r2SCAN molecular dynamics predicts that the silicon recoil atom in N2OSi2 (sinoite structure, axes c < b < a, bonded to 3 N and 1 O, 200-atom cell at 0 K, kicked about 3° off [010], 31° from pointing at a bonded neighbour, on a line that passes 0.9 Å from the N atom 1.5 Å ahead, one trajectory after a recoil of 51.4 eV) has a distance of the struck atom from its site (at 3.6 fs) of 0.65 Å, a distance of the struck atom from its site (at 4.84 fs) of 0.85 Å, a distance of the struck atom from its site (at 7.62 fs) of 1.22 Å, a distance of the struck atom from its site (at 10.89 fs) of 1.62 Å, a distance of the struck atom from its site (at 16.4 fs) of 2.21 Å and a distance of the struck atom from its site (at 24.82 fs) of 3.03 Å.